In3AlO6 in R3, neutral In vacancy (site 2 of 3), 40-atom cell / optB88-vdW / net spin magnetic moment per cell 3 μB / largest atomic spin magnetic moment 0.503 μB
thenardite (Na₂O₄S), N-for-O substitution (N_O), 1 in 16 / DFT (LDA) / net spin magnetic moment per cell 1 μB / largest atomic spin magnetic moment 0.726 μB
SiS2-type BeCl₂, neutral Be-site vacancy (V_Be), 30-atom cell / r²SCAN+D3(BJ) / net spin magnetic moment per cell 2 μB / largest atomic spin magnetic moment 0.398 μB
hexagonal AgBaBi in P6₃/mmc, hexagonal, neutral H in an interstitial position (Hᵢ), 24-atom cell / HSEsol (remark: doubtful) / net spin magnetic moment per cell 1 μB
rhombohedral B₃Ca₃LiMgN₆ in R-3m, rhombohedral, O-for-N substitution (O_N), 1 in 12 / DFT (LDA) (remark: doubtful: the moment doesn't fit the electron count, so bands are partly filled on this k-mesh) / net spin magnetic moment per cell 0.786 μB / largest atomic spin magnetic moment 0.052 μB
trigonal ordered Mg₀.₅Zn₀.₅O in P3m1, trigonal, N-for-O substitution (N_O) (next to 3 Mg and 1 Zn), 1 in 18 / PBEsol+U / net spin magnetic moment per cell 0.999 μB / largest atomic spin magnetic moment 0.430 μB
beta-N₄Si₃, C-for-N substitution (C_N) (site 2 of 2), 1 in 16 / rSCAN / net spin magnetic moment per cell 1 μB / largest atomic spin magnetic moment 0.394 μB
rhombohedral ordered MnS₀.₅Se₀.₅ in R-3m, rhombohedral, neutral Se on the Mn site (Se_Mn), 28-atom cell / LAK (remark: doubtful: the moment doesn't fit the electron count, so bands are partly filled on this k-mesh) / net spin magnetic moment per cell 1.179 μB / largest atomic spin magnetic moment 4.268 μB
GeSi2N4 in Pm, S substituting for N (site 6 of 8), 1 in 16 / DFT-r2SCAN / net spin magnetic moment per cell 1 μB / largest atomic spin magnetic moment 0.249 μB
C40 MoSi₂, vanadium-for-Mo substitution, 16.7% V / DFT-PBE (remark: doubtful) / net spin magnetic moment per cell 0.360 μB / largest atomic spin magnetic moment 0.172 μB
rock-salt PbS, Al-for-Pb substitution (Al_Pb), 1 in 16 / optB88-vdW (remark: doubtful: the moment doesn't fit the electron count, so bands are partly filled on this k-mesh) / net spin magnetic moment per cell 0.629 μB / largest atomic spin magnetic moment 0.315 μB
hexagonal ordered In₀.₅Ga₀.₅S in P-6m2, hexagonal, neutral Ga-site vacancy (V_Ga), 32-atom cell / PBE+D3(BJ) (remark: doubtful: the moment doesn't fit the electron count, so bands are partly filled on this k-mesh) / net spin magnetic moment per cell 0.502 μB / largest atomic spin magnetic moment 0.045 μB